Calculated properties

a free-standing (011) film of 8 cation layers cut from polar orthorhombic (Pca21) ZrO2, polar axis c, with 3 H2O taken up on each face and 1 × (H⁺ taken off on the positive face and H⁺ added on the negative face) per 38 Å² cell by one-shot HSE06 on r2SCAN+rVV10 orbitals and geometries (remark: not checked against measurements; some molecules are loosely bound and turn easily; sensitive to the arrangement of H; the k-mesh can miss a band edge) → ionization energy at the positive polar face 7.25 eV, ionization potential (IP) of the negative polar face 7.47 eV, electron affinity (positive polarization face) 1.55 eV, P− surface electron affinity 1.77 eV, calculated E_gap (counting any surface states) 5.70 eV
unsupported (110) nanosheet comprising 8 cationic layers of orthorhombic Pca21-HfO2, ε_biaxial = -1.5%, bare slab, polar axis ∥ [001] by r2SCAN+rVV10 (remark: the same calculation in HSE06 missed its lab check; the k-mesh can miss a band edge) → ionisation potential from the bulk valence band maximum averaged over the two faces 6.25 eV
a free-standing (001) film of 6 cation layers cut from monoclinic (P21/c) Hf0.5Zr0.5O2, Hf and Zr in alternate planes, with 1 × (O replaced by 2 F) on each face per 27 Å² cell by one-shot HSE06 on r2SCAN+rVV10 orbitals and geometries (remark: not checked against measurements; the k-mesh can miss a band edge) → ionization energy (IE) on the side with the higher vacuum energy 8.32 eV, surface ionization potential on the side where the vacuum level lies lower 8.25 eV, electron affinity Eea of the termination with the higher vacuum energy 2.89 eV, χ (surface with lower E_vac) 2.82 eV, calculated E_gap (counting any surface states) 5.43 eV